Computed values

Q: What does HSE06 ΔSCF on r2SCAN+rVV10 geometries give for a Ru atom (bonded to 8 C) of intact adsorbed RuCpEt(CO)2 on hydroxylated (-111) face of monoclinic-phase ZrO2 bearing 4.5 bridging OH groups per square nanometer (adsorbed at a surface density of 0.75 × 10¹⁴ per cm²) (remark: not checked against measurements; less sure for a transition metal in a compound)?
A: The core-level Ru 3d5/2 binding-energy shift (relative to Ru bonded to 8 C in gaseous RuCpEt(CO)2) is -0.19 eV.